{"compound": "CoScSn", "space_group": "P4_2/mmc", "system": "element: Sn", "method": "r2SCAN", "range of ¹¹⁹Sn Mössbauer isomer shifts across sites [mm/s]": 0.00, "quadrupolar splitting (QS) of tin-119 [mm/s]": 1.61}